DFT results

| Crystal | Space group | System | Theory | Remark | Result |
|---|---|---|---|---|---|
| RhNi2Te6 | P-31m | - | PBEsol+DMFT | - | maximum dynamically screened moment of a d shell in the paramagnetic state 0.062 μB; maximum instantaneous local moment of a d shell 1.142 μB; quasiparticle mass enhancement 1.085 |
| Ru<sub>2</sub>Ni<sub>3</sub>AlSi<sub>4</sub> | Cmmm | - | PBEsol+DMFT | - | maximum dynamically screened moment of a d shell in the paramagnetic state 0.033 μB; maximum instantaneous local moment of a d shell 1.397 μB; quasiparticle mass enhancement 1.101 |
| Ta2V2CN3 | P3m1 | (11-20) surface, 4.7 Å film | PBEsol+DMFT | - | maximum dynamically screened moment of a d shell in the paramagnetic state 0.559 μB; maximum instantaneous local moment of a d shell 1.779 μB; quasiparticle mass enhancement 1.290 |
| YFeSi | P4/nmm | (100) surface, 12.0 Å film | PBEsol+DMFT | - | maximum dynamically screened moment of a d shell in the paramagnetic state 1.130 μB; maximum instantaneous local moment of a d shell 1.945 μB; quasiparticle mass enhancement 1.888 |
| CaFe<sub>2</sub>Si<sub>2</sub>(101) | I4/mmm | slab thickness = 3.6 Å | PBEsol+DMFT | - | maximum dynamically screened moment of a d shell in the paramagnetic state 1.537 μB; maximum instantaneous local moment of a d shell 2.176 μB; quasiparticle mass enhancement 3.326 |
| CuMnTe<sub>2</sub> | P-4m2 | neutral interstitial Cu, 32-atom supercell | PBEsol+DMFT | - | maximum dynamically screened moment of a d shell in the paramagnetic state 4.097 μB; maximum instantaneous local moment of a d shell 4.181 μB |
| Zr<sub>4</sub>V<sub>2</sub>C<sub>3</sub>N<sub>3</sub> | P3m1 | neutral C monovacancy (site 2 of 3), 36-atom supercell | PBEsol+DMFT | - | maximum dynamically screened moment of a d shell in the paramagnetic state 1.457 μB; maximum instantaneous local moment of a d shell 2.140 μB |
| TaNb<sub>2</sub>O<sub>6</sub>(001) | P4<sub>2</sub>/mnm | slab thickness = 8.7 Å | PBEsol+DMFT | - | maximum dynamically screened moment of a d shell in the paramagnetic state 0.302 μB; maximum instantaneous local moment of a d shell 1.459 μB; quasiparticle mass enhancement 1.300 |
| Nb<sub>5</sub>Fe | P4/mmm | Os atom occupying a Fe lattice site, 1 of 4 replaced | PBEsol+DMFT | - | maximum dynamically screened moment of a d shell in the paramagnetic state 0.685 μB; maximum instantaneous local moment of a d shell 1.931 μB |
| MnAuZn<sub>6</sub> | P4/mmm | Ag atom occupying a Zn lattice site (next to 4 Mn and 8 Zn), Ag doping level: 8.33% | PBEsol+DMFT | - | maximum dynamically screened moment of a d shell in the paramagnetic state 2.869 μB; maximum instantaneous local moment of a d shell 3.101 μB |
| Nb<sub>3</sub>Mo<sub>3</sub>CoAl | R3 | - | PBEsol+DMFT | - | maximum dynamically screened moment of a d shell in the paramagnetic state 0.603 μB; maximum instantaneous local moment of a d shell 1.776 μB |
| MnCo<sub>3</sub>Ni<sub>4</sub>Al<sub>8</sub> | I4/mmm | - | PBEsol+DMFT | - | maximum dynamically screened moment of a d shell in the paramagnetic state 0.373 μB; maximum instantaneous local moment of a d shell 1.828 μB; quasiparticle mass enhancement 1.387 |
| Ti<sub>2</sub>FeIr | P4/mmm | - | PBEsol+DMFT | - | maximum dynamically screened moment of a d shell in the paramagnetic state 0.622 μB; maximum instantaneous local moment of a d shell 1.775 μB |
| L12 NbIr<sub>3</sub> | - | Hf atom occupying an Ir lattice site, 1 of 24 replaced | PBEsol+DMFT | - | maximum dynamically screened moment of a d shell in the paramagnetic state 0.075 μB; maximum instantaneous local moment of a d shell 1.696 μB |
| TaNbVN<sub>3</sub> | P3m1 | C atom occupying a N lattice site (next to 3 Nb and 3 Ta), C doping level: 16.7% | PBEsol+DMFT | - | maximum dynamically screened moment of a d shell in the paramagnetic state 0.090 μB; maximum instantaneous local moment of a d shell 1.688 μB |
| Zr6FeCo5 | Cmmm | - | PBEsol+DMFT | - | maximum dynamically screened moment of a d shell in the paramagnetic state 0.616 μB; maximum instantaneous local moment of a d shell 1.802 μB; quasiparticle mass enhancement 1.882 |
| ordered NbW<sub>2.5</sub>Mo<sub>2.5</sub> | C2/m | Re atom occupying a W lattice site (next to 3 Mo, 2 Nb and 3 W), Re doping level: 20% | PBEsol+DMFT | - | maximum dynamically screened moment of a d shell in the paramagnetic state 0.056 μB; maximum instantaneous local moment of a d shell 1.734 μB |
| zinc-blende BeSe | F-43m | Rh atom occupying a Be lattice site, 1 of 27 replaced | PBEsol+DMFT | - | maximum dynamically screened moment of a d shell in the paramagnetic state 2.168 μB; maximum instantaneous local moment of a d shell 2.302 μB |
| Bi2FeAlO6 | R-3 | neutral Al-on-Fe antisite, 40-atom cell | PBEsol+DMFT | not the ground state | maximum dynamically screened moment of a d shell in the paramagnetic state 4.722 μB; maximum instantaneous local moment of a d shell 4.747 μB |
| Cu2Ti3CrS8 | R-3m | - | PBEsol+DMFT | not the ground state | maximum dynamically screened moment of a d shell in the paramagnetic state 3.150 μB; maximum instantaneous local moment of a d shell 3.382 μB |
| Ag<sub>2</sub>CuInS<sub>4</sub> | I-4 | - | PBEsol+DMFT | - | maximum dynamically screened moment of a d shell in the paramagnetic state 0.033 μB; maximum instantaneous local moment of a d shell 0.472 μB |
| Ca<sub>2</sub>CrNbO<sub>6</sub>(010) | P2<sub>1</sub>/c | slab thickness = 5.5 Å | PBEsol+DMFT | not the ground state | maximum dynamically screened moment of a d shell in the paramagnetic state 2.854 μB; maximum instantaneous local moment of a d shell 3.007 μB |
| Ti<sub>2</sub>ZrMoTe<sub>8</sub> | P2/m | 2D sheet, N = 2 layers | PBEsol+DMFT | not the ground state | maximum dynamically screened moment of a d shell in the paramagnetic state 1.271 μB; maximum instantaneous local moment of a d shell 2.182 μB |
| LaCoN<sub>3</sub>(010) | C2/m | slab thickness = 4.0 Å | PBEsol+DMFT | - | maximum dynamically screened moment of a d shell in the paramagnetic state 0.254 μB; maximum instantaneous local moment of a d shell 1.422 μB |
| KLiMnCl<sub>6</sub>(11-20) | P312 | slab thickness = 9.3 Å | PBEsol+DMFT | - | maximum dynamically screened moment of a d shell in the paramagnetic state 3.246 μB; maximum instantaneous local moment of a d shell 3.461 μB |
| MnPt<sub>4</sub>Pd<sub>3</sub> | C2/m | - | PBEsol+DMFT | - | maximum dynamically screened moment of a d shell in the paramagnetic state 3.959 μB; maximum instantaneous local moment of a d shell 4.067 μB |
| cubic Laves phase NbCo<sub>2</sub> | - | Lu atom occupying a Nb lattice site, 1 of 8 replaced | PBEsol+DMFT | - | maximum dynamically screened moment of a d shell in the paramagnetic state 0.334 μB; maximum instantaneous local moment of a d shell 1.769 μB |
| Fe<sub>2</sub>Co<sub>4</sub>InGa | P4/mmm | - | PBEsol+DMFT | - | maximum dynamically screened moment of a d shell in the paramagnetic state 2.648 μB; maximum instantaneous local moment of a d shell 2.827 μB |
| CaTaNb<sub>2</sub>O<sub>8</sub> | Cm | - | PBEsol+DMFT | - | maximum dynamically screened moment of a d shell in the paramagnetic state 0.458 μB; maximum instantaneous local moment of a d shell 1.462 μB; quasiparticle mass enhancement 1.573 |
| MnOF2 | P21/c | (010) surface, 4.9 Å film | PBEsol+DMFT | - | maximum dynamically screened moment of a d shell in the paramagnetic state 4.616 μB; maximum instantaneous local moment of a d shell 4.662 μB |
| MnCoFe<sub>6</sub>Pt<sub>2</sub>Ni<sub>6</sub> | Cm | - | PBEsol+DMFT | - | maximum dynamically screened moment of a d shell in the paramagnetic state 3.257 μB; maximum instantaneous local moment of a d shell 3.494 μB |
| MgSiO<sub>3</sub> ilmenite | - | Cu atom occupying a Si lattice site, 1 of 8 replaced | PBEsol+DMFT | - | maximum dynamically screened moment of a d shell in the paramagnetic state 0.525 μB; maximum instantaneous local moment of a d shell 1.004 μB |